First-principles data

We ran ωB97M-V/SMD//B3LYP-D4 on the aqueous cleavage of the Ge-S bond of Ge(OH)3-SGeH3 (a cluster model of sulfur-passivated germanium) by F⁻ (3 further explicit waters, etchant at 1 mol/L, associative path) (remark: this method missed its lab check) and found that its G(reactant complex) − G(separated reactants) at 25 °C is 18.5 kJ/mol, its relative Gibbs energy of TS1 (Ge-F formation, 25 °C, separated reactants taken as zero) is 36.3 kJ/mol, its free energy of the adduct intermediate relative to the isolated reactants at 25 °C is 17.3 kJ/mol, its ΔG‡(TS2) with respect to the separated reactants for Ge–S bond scission at 25 °C is 46.9 kJ/mol and its Gibbs free energy of the product complex relative to the separated reactants at 25 °C is 38.7 kJ/mol.

When H3PO4-mediated Ga–P bond scission in the GaP model cluster GaCl2(H2O)-PH2 in water (3 further explicit waters, etchant at 1 mol/L, a path on which the metal first binds the new group) is calculated with ωB97M-V/SMD//B3LYP-D4 (remark: this method missed its lab check; includes the metal's uptake of water; the metal may hold too few waters), the G(reactant complex) − G(separated reactants) at 25 °C is 8.7 kJ/mol, the relative Gibbs energy of TS1 (Ga-O formation, 25 °C, separated reactants taken as zero) is 38.5 kJ/mol, the ΔG for forming the first intermediate, with the bond unbroken and a new non-water ligand on the metal, from the separate reactants at 25 °C is -14.3 kJ/mol, the Gibbs energy ΔG at 25 °C of transition state 2 (2 hydrogen transfers) referenced to infinitely separated reactants is 35.6 kJ/mol, the relative free energy of the bond-intact second intermediate bearing a new non-aqua ligand on the metal (25 °C, sum of isolated reactants set to zero) is -4.0 kJ/mol and the free energy of the third transition state (Ga-P bond breaking) with respect to the isolated reactants at 25 °C is 0.1 kJ/mol.